Computed values

When Y2ZrFe9 (space group R-3m) is calculated with r2SCAN meta-GGA, the Y 4d orbital occupancy per atom is 2.4, the yttrium 4d band centre (filled states only, Fermi level at zero) is -1.87 eV, the Zr 4d orbital occupancy per atom is 3.0, the zirconium 4d band centre (filled states only, Fermi level at zero) is -2.21 eV, the Fe 3d orbital occupancy per atom is 6.8 and the iron 3d band centre (filled states only, Fermi level at zero) is -2.34 eV.

When YHfRhIr (space group F-43m) is calculated with r2SCAN meta-GGA, the orbital-resolved DOS at EF for Y 4d (eV⁻¹ per Y atom) is 0.34, the orbital-resolved DOS at EF for Hf 5d (eV⁻¹ per Hf atom) is 0.62, the orbital-resolved DOS at EF for Rh 4d (eV⁻¹ per Rh atom) is 0.62 and the orbital-resolved DOS at EF for Ir 5d (eV⁻¹ per Ir atom) is 0.40.

When Na4InNp3S8 (space group R-3m) is calculated with r2SCAN meta-GGA, the absolute local spin moment on Np including SOC is 3.46 μB and the total spin magnetic moment with spin-orbit coupling is 11.50 μB per formula unit.

We ran r2SCAN meta-GGA on TiNi4Cu (space group F-43m) and found that its orbital-resolved DOS at EF for Ti 3d (eV⁻¹ per Ti atom) is 0.41, its orbital-resolved DOS at EF for Ni 3d (eV⁻¹ per Ni atom) is 0.68 and its orbital-resolved DOS at EF for Cu 3d (eV⁻¹ per Cu atom) is 0.060.

When RaPtPoO6 (space group P312) is calculated with r2SCAN meta-GGA, the Pt 5d orbital occupancy per atom is 7.5, the centre of gravity of the occupied Pt 5d states with respect to the top of the valence band is -3.76 eV, the Po 6p orbital occupancy per atom is 1.4, the centre of gravity of the occupied Po 6p states with respect to the top of the valence band is -5.14 eV, the O 2p orbital occupancy per atom is 5.0 and the centre of gravity of the occupied O 2p states with respect to the top of the valence band is -2.94 eV.

When Li2Cu2O(SO4)2 (space group P42) is calculated with r2SCAN meta-GGA, the magnetic moment per atom is 0.00 μ_B/atom.

When LiClO2 (space group P42/ncm) is calculated with r²SCAN+rVV10, the n-type DOS effective mass is 1.3 m_0, the effective DOS Nc (T = 300 K) is 3.6e+19 cm⁻³, the energy distance from the lowest conduction band to the next is 0.12 eV, the effective hole mass is 4.7 m_0, the density of states effective mass of holes is 8.8 m_0 and the effective valence band density of states (300 K) is 6.6e+20 cm⁻³.

We ran r²SCAN+rVV10 on Rb2SeBr6 (space group Fm-3m) and found that its cell volume per atom is 31.9 A^3/atom.